DFT results

We ran r2SCAN meta-GGA on the (001) surface of Au2InAl in P21/m and found that its work function is 4.20 eV.

When the (021) surface of Y2Ir3Si5 in Ibam is calculated with DFT-LDA, the work function is 4.52 eV.

When the Pd15PtBi4(1 1 3) surface in #123 is calculated with r2SCAN meta-GGA, the work function is 4.56 eV.

We ran r2SCAN meta-GGA on the Zr4Cu2In5(3 1 1) surface in #12 and found that its work function is 4.07 eV.

When the Sc2N(0001) surface in #166 is calculated with r2SCAN meta-GGA, the work function is 4.30 eV.

When the KSn3Te4(2 0 1) surface in #65 is calculated with DFT (PBEsol), the work function is 4.06 eV.

We ran r2SCAN meta-GGA on the Zr3C2(0 0 1) surface in #70 and found that its work function is 3.01 eV.

We ran r2SCAN meta-GGA on the CeCuGe2(1 1 1) surface in #63 and found that its work function is 3.52 eV.

We ran r2SCAN meta-GGA on the chromium arsenide(20-23) surface in #194 and found that its work function is 4.56 eV.

We ran DFT-LDA on the copper germanium telluride(0 1 0) surface in #44 and found that its work function is 4.75 eV.

We ran r2SCAN+rVV10 on the RuNbO4(1 0 0) surface in #109 and found that its work function is 5.88 eV.

We ran r2SCAN meta-GGA on the NbTe5(0 1 0) surface in #63 and found that its work function is 4.41 eV.